Calculated properties

Task: estimate the r2SCAN ΔSCF on r2SCAN+rVV10 geometries result for a surface Ru atom (bonded to 2 H and 9 Ru; level with the adsorbate-free surface's top heavy atom) beside intact adsorbed Hf(NMe2)4 on Ru(0001), with a full layer of H in fcc hollows (coverage 0.99 per nm²) (remark: its lab check passed, but had no case like this; partly dissociated, with a bond stretched by over 18%; a bond of the surface opens).
Answer: Ru 3d5/2 binding energy (referenced to the Fermi level, calibrated to one measured line) 279.70 eV, XPS chemical shift of Ru 3d5/2 from the substrate component -0.29 eV, Ru 3d5/2 BE shift from the substrate line (initial-state part only) -0.24 eV and final-state contribution to the Ru 3d5/2 core-level shift relative to the substrate peak -0.05 eV

Task: estimate the r2SCAN ΔSCF on r2SCAN+rVV10 geometries result for a surface Ru atom (bonded to 6 Al and 4 Ru, and to 2 C of the adsorbate; 0.1 Å above the adsorbate-free surface's top heavy atom; one of 2 alike) beside intact adsorbed benzotriazole on bare RuAl(110) (coverage 1.00 per nm²) (remark: its lab check passed, but had no case like this; its calibration, in a metal, may not carry over).
Answer: Ru 3d5/2 binding energy (referenced to the Fermi level, calibrated to one measured line) 278.94 eV